Computed values

r2SCAN run on ScTaO4 (space group #119), (112) facet finished: surface energy per unit area = 1.21 J/m^2
r2SCAN run on Ag3In8Ga (space group #5), (110) facet finished: surface energy per unit area = 0.61 J/m^2